orthorhombic FeNi3 [#47] / DFT-LDA / theoretical electronic band gap: 0.00 eV
RuO4 [C2/c], +2% biaxial strain in the (001) plane / GW (G0W0@r2SCAN) / theoretical electronic band gap: 4.95 eV
tetragonal In2MgS4 [#97], at 4 gigapascals / M11 / theoretical electronic band gap: 6.56 eV
orthorhombic LuOPV [#51], under biaxial strain of +2% in the (100) plane, other dimensions fixed / HSEsol / theoretical electronic band gap: 1.06 eV
orthorhombic BaGe2Sm [#63] / HSE06 hybrid DFT / theoretical electronic band gap: 0.00 eV
NiAs-type MgSe / r2SCAN meta-GGA / theoretical electronic band gap: 3.15 eV; vs experimental value: MgSe (zinc blende, F-43m): band gap 4.05 eV (300 K)
orthorhombic CaGePd3 [#74], cell parameters taken from BaPd3Ge / DFT (PBEsol) / theoretical electronic band gap: 0.00 eV
CsPo [Pbam], +3% biaxial strain in the (001) plane, other dimensions held / DD-r2SCANH / theoretical electronic band gap: 1.66 eV
hexagonal CrN4V2W [#187], uniaxial ε_[0001] = +3%, ε_⊥ = 0 / DFT (PBEsol) / theoretical electronic band gap: 0.00 eV
monoclinic Ac2BiK2Li4Sb3 [#8] / HSE06 hybrid DFT / theoretical electronic band gap: 1.13 eV
orthorhombic As3B2In2Sb [#42] / HSE06 hybrid DFT / theoretical electronic band gap: 0.00 eV
Cu2ZnGaTe4 [Aem2] / r2SCAN+SOC / theoretical electronic band gap: 0.00 eV
monoclinic Al3As6Ga4InSb2 [#8] / HSE06 hybrid DFT / theoretical electronic band gap: 0.96 eV
trigonal PSb2Y3 [#164], (0001) plane strained biaxially by +0.75% / AM05 / theoretical electronic band gap: 0.00 eV
GaAl6P6Sb [R3m] / HSE06 hybrid DFT / theoretical electronic band gap: 0.44 eV
tetragonal O4S3Sn4Te [#107] / HSE06+D3(BJ) / theoretical electronic band gap: 0.00 eV